Zn₃Ir (I4/mmm)
functional: DFT (r2SCAN)
resistivity times mean free path, ρλ (in the basal plane): 12.62 10⁻¹⁶ Ω m²
resistivity times mean free path, ρλ (along c): 11.63 10⁻¹⁶ Ω m²

HfTaNb (I4mm)
functional: DFT (LDA)
resistivity times mean free path, ρλ (in the basal plane): 5.372 10⁻¹⁶ Ω m²
resistivity times mean free path, ρλ (along c): 8.314 10⁻¹⁶ Ω m²

osbornite (TiN), +2.4% biaxial strain in the (111) plane, other dimensions held
functional: DFT-PBEsol
resistivity times mean free path, ρλ (in the basal plane): 6.232 10⁻¹⁶ Ω m²
resistivity times mean free path, ρλ (along c): 5.944 10⁻¹⁶ Ω m²
energy relative to the unstrained cell: 22.59 meV/atom
mean in-plane stress, positive in tension: 15.46 GPa

Hf₂TaCu (P4/mmm)
functional: DFT (r2SCAN)
resistivity times mean free path, ρλ (in the basal plane): 8.495 10⁻¹⁶ Ω m²
resistivity times mean free path, ρλ (along c): 18.56 10⁻¹⁶ Ω m²

HfNbCN (R3m)
functional: DFT (r2SCAN)
resistivity times mean free path, ρλ (in the basal plane): 7.663 10⁻¹⁶ Ω m²
resistivity times mean free path, ρλ (along c): 15.06 10⁻¹⁶ Ω m²

MgAu₃ (I4/mmm), on the lattice of TiAu3
functional: DFT (r2SCAN)
resistivity times mean free path, ρλ (in the basal plane): 9.305 10⁻¹⁶ Ω m²
resistivity times mean free path, ρλ (along c): 8.803 10⁻¹⁶ Ω m²

LaTiAu2Ga (I-4m2)
functional: DFT-PBEsol
resistivity times mean free path, ρλ (in the basal plane): 15.87 10⁻¹⁶ Ω m²
resistivity times mean free path, ρλ (along c): 30.68 10⁻¹⁶ Ω m²
Poisson's ratio (Hill average): 0.392
longitudinal speed of sound in a polycrystal: 3.684 km/s
transverse speed of sound in a polycrystal: 1.554 km/s
elastic Debye temperature: 190.4 K

AgZrPd₂ (P4/mmm), on the lattice of MgZrPd2
functional: DFT-PBEsol
resistivity times mean free path, ρλ (in the basal plane): 11.80 10⁻¹⁶ Ω m²
resistivity times mean free path, ρλ (along c): 8.890 10⁻¹⁶ Ω m²

HfMgAl2 (P4/mmm), on the lattice of HfZnAl2
functional: DFT-PBEsol
resistivity times mean free path, ρλ (in the basal plane): 14.70 10⁻¹⁶ Ω m²
resistivity times mean free path, ρλ (along c): 14.85 10⁻¹⁶ Ω m²

TiZrNi (I4mm)
functional: DFT (r2SCAN)
resistivity times mean free path, ρλ (in the basal plane): 9.863 10⁻¹⁶ Ω m²
resistivity times mean free path, ρλ (along c): 13.32 10⁻¹⁶ Ω m²

CaZr₂Pt₂ (I4/mmm)
functional: DFT-PBEsol
resistivity times mean free path, ρλ (in the basal plane): 23.78 10⁻¹⁶ Ω m²
resistivity times mean free path, ρλ (along c): 16.08 10⁻¹⁶ Ω m²
Poisson's ratio (Hill average): 0.357
longitudinal speed of sound in a polycrystal: 4.282 km/s
transverse speed of sound in a polycrystal: 2.019 km/s
elastic Debye temperature: 239.4 K

HfZrZnAg (P4mm), on the lattice of HfZrAuAg
functional: DFT (r2SCAN)
resistivity times mean free path, ρλ (in the basal plane): 15.70 10⁻¹⁶ Ω m²
resistivity times mean free path, ρλ (along c): 57.79 10⁻¹⁶ Ω m²

Ti2ZrMo2 (R-3m)
functional: DFT-PBEsol
resistivity times mean free path, ρλ (in the basal plane): 10.66 10⁻¹⁶ Ω m²
resistivity times mean free path, ρλ (along c): 6.451 10⁻¹⁶ Ω m²
Poisson's ratio (Hill average): 0.347
longitudinal speed of sound in a polycrystal: 5.456 km/s
transverse speed of sound in a polycrystal: 2.639 km/s
elastic Debye temperature: 344.5 K

SrN₂ (I4/mmm)
functional: DFT (r2SCAN)
resistivity times mean free path, ρλ (in the basal plane): 15.08 10⁻¹⁶ Ω m²
resistivity times mean free path, ρλ (along c): 7.248 10⁻¹⁶ Ω m²

TaZrCN (R3m)
functional: DFT (r2SCAN)
resistivity times mean free path, ρλ (in the basal plane): 8.042 10⁻¹⁶ Ω m²
resistivity times mean free path, ρλ (along c): 14.33 10⁻¹⁶ Ω m²

ZrGaSi (P-6m2)
functional: DFT-PBEsol
resistivity times mean free path, ρλ (in the basal plane): 9.027 10⁻¹⁶ Ω m²
resistivity times mean free path, ρλ (along c): 7.285 10⁻¹⁶ Ω m²

YPd₃Al₂ (P6/mmm)
functional: DFT-PBEsol
resistivity times mean free path, ρλ (in the basal plane): 19.43 10⁻¹⁶ Ω m²
resistivity times mean free path, ρλ (along c): 6.362 10⁻¹⁶ Ω m²
Poisson's ratio (Hill average): 0.282
longitudinal speed of sound in a polycrystal: 5.555 km/s
transverse speed of sound in a polycrystal: 3.063 km/s
elastic Debye temperature: 394.4 K

NbCuZn₂ (P4/mmm)
functional: DFT (r2SCAN)
resistivity times mean free path, ρλ (in the basal plane): 8.731 10⁻¹⁶ Ω m²
resistivity times mean free path, ρλ (along c): 17.88 10⁻¹⁶ Ω m²

MgTaRh2 (P4/mmm), on the lattice of MgWRh2
functional: DFT-PBEsol
resistivity times mean free path, ρλ (in the basal plane): 6.588 10⁻¹⁶ Ω m²
resistivity times mean free path, ρλ (along c): 6.128 10⁻¹⁶ Ω m²

AgCu2Pt (I-4m2)
functional: DFT-PBEsol
resistivity times mean free path, ρλ (in the basal plane): 9.575 10⁻¹⁶ Ω m²
resistivity times mean free path, ρλ (along c): 9.146 10⁻¹⁶ Ω m²
Poisson's ratio (Hill average): 0.406

NbNiGe (P4/nmm)
functional: DFT-PBEsol
resistivity times mean free path, ρλ (in the basal plane): 17.14 10⁻¹⁶ Ω m²
resistivity times mean free path, ρλ (along c): 7.419 10⁻¹⁶ Ω m²
Poisson's ratio (Hill average): 0.321
longitudinal speed of sound in a polycrystal: 5.973 km/s
transverse speed of sound in a polycrystal: 3.067 km/s
elastic Debye temperature: 424.0 K

BaGaSi (P-6m2)
functional: DFT (r2SCAN)
resistivity times mean free path, ρλ (in the basal plane): 17.95 10⁻¹⁶ Ω m²
resistivity times mean free path, ρλ (along c): 51.78 10⁻¹⁶ Ω m²

Sc₂HfAlN (P4/mmm)
functional: DFT-PBEsol
resistivity times mean free path, ρλ (in the basal plane): 14.16 10⁻¹⁶ Ω m²
resistivity times mean free path, ρλ (along c): 14.20 10⁻¹⁶ Ω m²
Poisson's ratio (Hill average): 0.219
longitudinal speed of sound in a polycrystal: 6.405 km/s
transverse speed of sound in a polycrystal: 3.843 km/s
elastic Debye temperature: 496.6 K

TaNbCN (R3m)
functional: DFT (r2SCAN)
resistivity times mean free path, ρλ (in the basal plane): 6.828 10⁻¹⁶ Ω m²
resistivity times mean free path, ρλ (along c): 22.09 10⁻¹⁶ Ω m²

MgTaPt₂ (P4/mmm)
functional: DFT (r2SCAN)
resistivity times mean free path, ρλ (in the basal plane): 12.45 10⁻¹⁶ Ω m²
resistivity times mean free path, ρλ (along c): 11.19 10⁻¹⁶ Ω m²

YScTa (I4mm)
functional: DFT (r2SCAN)
resistivity times mean free path, ρλ (in the basal plane): 13.99 10⁻¹⁶ Ω m²
resistivity times mean free path, ρλ (along c): 23.08 10⁻¹⁶ Ω m²

NaZrS2 (R-3m)
functional: DFT (r2SCAN)
resistivity times mean free path, ρλ (in the basal plane): 12.60 10⁻¹⁶ Ω m²
resistivity times mean free path, ρλ (along c): 165.2 10⁻¹⁶ Ω m²

LuScSe2 (R-3m)
functional: DFT (r2SCAN)
resistivity times mean free path, ρλ (in the basal plane): 10.26 10⁻¹⁶ Ω m²
resistivity times mean free path, ρλ (along c): 11.66 10⁻¹⁶ Ω m²

TaHfWMo (P4mm), on the lattice of TaNbWMo
functional: DFT-PBEsol
resistivity times mean free path, ρλ (in the basal plane): 5.038 10⁻¹⁶ Ω m²
resistivity times mean free path, ρλ (along c): 5.117 10⁻¹⁶ Ω m²

TiMoNiAu (P4mm)
functional: DFT (r2SCAN)
resistivity times mean free path, ρλ (in the basal plane): 7.510 10⁻¹⁶ Ω m²
resistivity times mean free path, ρλ (along c): 14.96 10⁻¹⁶ Ω m²

YRuSi (P-6m2)
functional: DFT (r2SCAN)
resistivity times mean free path, ρλ (in the basal plane): 12.17 10⁻¹⁶ Ω m²
resistivity times mean free path, ρλ (along c): 13.15 10⁻¹⁶ Ω m²

Hf₃PtZn₂ (P-3m1)
functional: DFT-PBEsol
resistivity times mean free path, ρλ (in the basal plane): 12.70 10⁻¹⁶ Ω m²
resistivity times mean free path, ρλ (along c): 13.42 10⁻¹⁶ Ω m²
Poisson's ratio (Hill average): 0.416
longitudinal speed of sound in a polycrystal: 3.649 km/s
transverse speed of sound in a polycrystal: 1.382 km/s
elastic Debye temperature: 179.6 K